First-principles data

a Si dangling bond (backed by two N and one O) near the interface of SiO2 on Si3N4, 0.7 Å into the amorphous Si3N4 from interface 2 by HSE06 (remark: one site in one model) → total spin magnetisation in charge state -1 0.00 Bohr magnetons, distance from the Si atom to its nearest bonded neighbor, O, in the -1 charge state 1.701 angstrom, net atomic charge on the Si atom from IAO population analysis, charge state -1 0.80 e
P-for-Se substitution in a suspended 2H Janus WSSe monolayer by HSE06 (remark: such sites, shapes and spins missed their lab check) → overall spin moment when the charge is -1 0.0 Bohr magnetons, d_min(P–W) in charge state -1 2.44 angstrom, Bader charge of P for the defect in charge state -1 -0.62 e
H adatom on a freestanding 1T-phase ZrSe2 monolayer by HSE06 (remark: a carrier spreads over the cell; such sites, shapes and spins missed their lab check) → overall spin moment when the charge is 0 1 Bohr magnetons, d_min(H–Se) in charge state 0 1.46 angstrom, vertical distance of H above the outermost atomic plane, charge 0 1.34 angstrom, Bader charge of H for the defect in charge state 0 -0.01 e
oxygen vacancy near the Al2O3/Al0.25Ga0.75N(0001) interface, 3.6 Å into the amorphous Al2O3 from interface 1, the Ga face, (0001), of Al0.25Ga0.75N against Al2O3, at a site bonded to 3 Al by HSE06 (remark: one site in one model) → total spin magnetisation in charge state 0 0.00 Bohr magnetons, minimum Al–Al distance across the vacancy (q = 0) 2.95 angstrom
one Cl atom on free-standing graphene with a single C vacancy, at the transition state for passing through by r²SCAN+rVV10 → total magnetic moment 1 Bohr magnetons
missing O atom with S added, near the boundary of amorphous Al2O3 on amorphous InGaZnO4, 5.1 Å into the amorphous Al2O3 from interface 1 by HSE06 (remark: one site in one model) → total spin magnetisation in charge state +1 1 Bohr magnetons, distance from the S atom to its nearest bonded neighbor, Al, in the +1 charge state 2.237 angstrom, net atomic charge on the S atom from IAO population analysis, charge state +1 -0.15 e, largest Hirshfeld atomic magnetic moment, on S, in charge state +1 0.42 Bohr magnetons
substitutional Nb–Te vacancy complex, with Nb at the Mo site, in freestanding monolayer 2H-MoTe2 by HSE06 (remark: may be a broken-symmetry spin state; such sites, shapes and spins missed their lab check) → overall spin moment when the charge is -2 1 Bohr magnetons
interstitial H near SiO2 on Si-strained Si0.75Ge0.25(001), 0.9 Å into the Si0.75Ge0.25 from interface 2, bonded to 2 Si at charge +1, bonded to 1 Si at charge -1 by HSE06 (remark: one site in one model) → total spin magnetisation in charge state 0 1 Bohr magnetons, distance from the H atom to its nearest bonded neighbor, Si, in the 0 charge state 1.54 angstrom, net atomic charge on the H atom from IAO population analysis, charge state 0 -0.18 e, largest Hirshfeld atomic magnetic moment, on Si, in charge state 0 0.32 Bohr magnetons
H interstitial near where Al2O3 meets the (0001) face of GaN, 4.6 Å into the amorphous Al2O3 from interface 2, the N face, (000-1), of GaN against Al2O3, bonded to 1 O at charge +1, bonded to 1 Al at charge -1 by HSE06 (remark: one site in one model; its depth differs with its charge) → total spin magnetisation in charge state +1 0.00 Bohr magnetons, distance from the H atom to its nearest bonded neighbor, O, in the +1 charge state 0.971 angstrom, net atomic charge on the H atom from IAO population analysis, charge state +1 0.39 e
Mo-substitutional Ag in freestanding ML 2H-MoS2 by HSE06 (remark: such sites, shapes and spins missed their lab check) → overall spin moment when the charge is +1 0.0 Bohr magnetons, d_min(Ag–S) in charge state +1 2.46 angstrom, Bader charge of Ag for the defect in charge state +1 0.39 e, overall spin moment when the charge is 0 1 Bohr magnetons, d_min(Ag–S) in charge state 0 2.47 angstrom, Bader charge of Ag for the defect in charge state 0 0.40 e
V_In–2H complex near the interface of a-HfO2 on a-In3GaZn2O8, 3.2 Å into the amorphous In3GaZn2O8 from interface 1 by HSE06 (remark: one site in one model) → total spin magnetisation in charge state -1 0.00 Bohr magnetons
interstitial H near the interface of SiO2 with GaN of either polarity, 3.4 Å into the amorphous SiO2 from interface 2, the N face, (000-1), of GaN against SiO2, bonded to 1 O at charge +1, bonded to 1 Ga at charge -1 by HSE06 (remark: one site in one model) → total spin magnetisation in charge state +1 0.00 Bohr magnetons, distance from the H atom to its nearest bonded neighbor, O, in the +1 charge state 0.970 angstrom, net atomic charge on the H atom from IAO population analysis, charge state +1 0.44 e